Computed values

ZrTi3Nb2Sb2 in I4mm by WC (remark: doubtful: it includes the strain energy of another functional's geometry) -> energy of mixing from Ti2NbSb and Zr2NbSb in the P4/mmm structure 23.80 meV/atom